First-principles data

Crystal, Space group, Theory, Energy separation between the two highest valence bands [eV]
Cu2HfTe2S, "C2/m, no. 12", r2SCAN, 0.23
Rb4NaCuO2Se, "P4/mmm, no. 123", r2SCAN+rVV10, 0.00
C14H20ClN, "P21, no. 4", r2SCAN+rVV10, 0.12
SeS, "C2, no. 5", r2SCAN+rVV10, 0.68
LiTl3Te2S6, "C2/m, no. 12", r2SCAN, 0.72
Pa2MoO6, "I4/mmm, no. 139", r2SCAN, 0.21
Ag2B2Se3S, "C2, no. 5", r2SCAN, 0.11
CsNaZrS3, Cmcm, r2SCAN+rVV10, 0.13